Computed values

hydroxyl-covered m-HfO2(-111) with terminal OH at 2.3/nm², bridging OH at 2.3/nm² and H2O at 2.3/nm², surface Hf atom (bonded to 7 O; 2.0 Å below the adsorbate-free surface's top heavy atom) beside reacted HF (split into F (on Hf) and H (on O)), areal coverage of 0.76 per square nanometer
functional: HSE06 ΔSCF on r2SCAN+rVV10 geometries
remark: its lab check passed, but had no case like this; its calibration, in a metal, may not carry over; other products may be lower; less sure for a transition metal in a compound
Hf 4f7/2 binding energy (referenced to the vacuum level of the adsorbate-free surface, calibrated to one measured line): 21.13 eV